Calculated properties

* cubic AcCuO₃ (Pm3̄m, cubic): DFT (r2SCAN) visible light transmittance of a 20 nm thick film 34 %